First-principles data

Al2MoO6 (P42/mnm), at 300 K; DFT (r2SCAN); phonon frequency below which 50% of the heat is carried: 107 cm-1; phonon frequency below which 90% of the heat is carried: 283 cm-1
Ag2CdSiS4 (I-42m); DFT (r2SCAN); first-neighbor distance r(Si–S): 2.14 Å; first-neighbor distance r(Ag–S): 2.55 Å; first-neighbor distance r(Cd–S): 2.57 Å
BaNb2O4 (Pbcm); DFT (r2SCAN) (remark: without LO-TO splitting); top zone-centre optical mode: 682 cm-1
Hg3Se2S (Cc); r²SCAN+rVV10; heat of formation: -0.2 eV atom⁻¹
Ti2FeNiSb2 (R3m), conduction electrons; r²SCAN with spin–orbit coupling (remark: The undoped crystal's own electrons and holes change the coefficient by 10 μV/K or more up to 10¹⁹ per cm³ at 900 K, and the second set's often at heavier doping and lower temperature too. Those values hang on the gap, and on giving electrons and holes the same relaxation time. HSE06 gives these bands a gap of 1.50 eV); maximum S²σ/τ at room temperature: 32 ×10¹⁰ W/(m K² s); maximum S²σ/τ at 600 K: 44 ×10¹⁰ W/(m K² s); maximum S²σ/τ at 900 K: 45 ×10¹⁰ W/(m K² s)
SrBi6V4O20 (P-1), holes; HSE06 with spin–orbit coupling; S at carrier concentration 1e+18 cm⁻³ and T = 300 K: 681 μV/K; S at carrier concentration 1e+19 cm⁻³ and T = 300 K: 482 μV/K; S at carrier concentration 1e+20 cm⁻³ and T = 300 K: 284 μV/K; S at carrier concentration 1e+21 cm⁻³ and T = 300 K: 83 μV/K
BiVO4 (Pbcn); DFT (r2SCAN); clamped-ion dielectric permittivity ε(∞): 5.64; refractive index (RI): 2.37; n_max − n_min: 0.081; below-bandgap Fresnel reflectance: 0.166; clamped-ion polarisability: 11.6 Å³ per formula unit; highest LO frequency of the IR-active modes: 901 cm-1; vs experimental value: refractive index 2.41 (pucherite, orthorhombic, at 671 nm, least principal value, lithium line)
Zr2N (I41/amd); DFT (r2SCAN); electron-phonon coupling strength: 0.48; partial λ of the lowest three phonon branches relative to λ_tot: 35 %; critical temperature for superconductivity: 1.2 K; superconducting Tc from anisotropic theory: 1.4 K; McMillan Tc: 1.5 K; critical temperature Tc estimated with the Allen–Dynes equation: 1.5 K